Computed values

Rb$_2$KTcO$_4$(100) slab [I-4], 6.3 Å film by SevenNet-l3i5 (machine-learned potential) → surface energy 0.1 J/m²
Pb$_4$AsI$_5$(100) slab [C2/m], 9.6 Å film by LAK (remark: doubtful: it includes the strain energy of another functional's geometry) → surface energy 0.1 J/m²
Ir$_4$Rh$_3$(001) slab [I4/mmm], 13.3 Å film by r2SCAN → surface energy 2.5 J/m²
L12 Ni$_3$Ge(111) slab, 6.1 Å film by r2SCAN → surface energy 1.8 J/m²
Ga$_5$Al$_7$(100) slab [C2/m], 6.6 Å film by PBEsol → surface energy 0.8 J/m²
Hf$_2$ZnIn(110) slab [P4/mmm], 10.7 Å film by r2SCAN+SOC (remark: doubtful: it includes the strain energy of another functional's geometry) → surface energy 1.6 J/m²
Ba$_2$MgS$_2$I$_2$(100) slab [I4/mmm], 5.0 Å film by WC (remark: doubtful: it includes the strain energy of another functional's geometry) → surface energy 0.4 J/m²
KGdTe$_4$(100) slab [P4/nbm], 6.7 Å film by PBEsol+SOC → surface energy 0.4 J/m²